According to r²SCAN, Nb [Im-3m] (in shear on (112) along [11-1], other stresses relaxed) (remark: the structure may change to another form before the highest stress) has a true shear stress (at 4.4% shear strain) of 1.09 GPa, a true shear stress (at 5.2% shear strain) of 1.41 GPa, a true shear stress (at 6.1% shear strain) of 1.70 GPa, a true shear stress (at 7% shear strain) of 1.72 GPa, a true shear stress (at 7.9% shear strain) of 2.15 GPa and a true shear stress (at 8.3% shear strain) of 2.31 GPa.
According to RPBE, Ru [Fm-3m] (in shear on (001) along [100], other stresses relaxed) (remark: past the first instability in r2SCAN) has a true shear stress (at 24.5% shear strain) of 31.5 GPa.